| Formula | Space group | Theory | Compression modulus [GPa] |
|---|---|---|---|
| LaMnO6Sb | No. 149 | r2SCAN+rVV10 | 155 |
| Ag2AlSc4Tl | No. 166 | PET-OMat-S (machine-learned potential) | 74 |